Simulation summary

| Formula | Method | Remark | Result |
|---|---|---|---|
| CH2CNHCH(a) → CH2CNHC(a) + H(a) on the Ru(0001) facet | rev-vdW-DF2 | this method missed its lab check | activation barrier from the adsorbed reactant 0.46 eV |
| loss of I from Al(N(CH3)2)I* forming Al(N(CH3)2)* and I* over Al3Ti(110) (Al-terminated) | optB88-vdW//rev-vdW-DF2 | the same calculation in rev-vdW-DF2 missed its lab check | activation barrier from the adsorbed reactant 1.01 eV |
| CH3CH2CH2C(a) → CH3CH2CHC(a) + H(a) on the Rh(111) facet | RPBE//rev-vdW-DF2 | - | activation barrier from the adsorbed reactant 0.84 eV |
| AlH(CH3)2(a) → AlH(CH3)(a) + CH3(a), θ-CuAl2(001), Al termination | rev-vdW-DF2 | this method missed its lab check | activation barrier from the adsorbed reactant 0.17 eV; energy of the transition state relative to the gas-phase reactant -1.36 eV |